Calculated properties

## Cu(111) (bare) versus SiOCH, represented by methylated amorphous SiO2 with 2.8 Si–CH3 and 1.4 OH per nm², initial uptake of trichloro(cyclopentadienyl)hafnium with no inhibitor, precursor at 10 Pa
transition-state theory on r2SCAN+rVV10 (no better than guessing on published processes) results
remark: this method missed its lab check on sticking probabilities; first steps on ideal surfaces, not a film's selectivity; one patch of a glass that a learned potential made; the limits are for a further step that takes 1 s or no time; the slab may have a lower form; this approach missed its lab check on selectivity
log10 uptake-rate ratio, Cu(111) over SiOCH, at 150 °C (lower bound): -0.9
log10 uptake-rate ratio, Cu(111) over SiOCH, at 250 °C (lower bound): -3.0
log10 uptake-rate ratio, Cu(111) over SiOCH, at 350 °C (lower bound): -4.4
maximum log10 ratio of uptake rates, Cu(111) over SiOCH, at 150 °C (upper bound): 2.0
maximum log10 ratio of uptake rates, Cu(111) over SiOCH, at 250 °C (upper bound): 2.7
maximum log10 ratio of uptake rates, Cu(111) over SiOCH, at 350 °C (upper bound): 3.2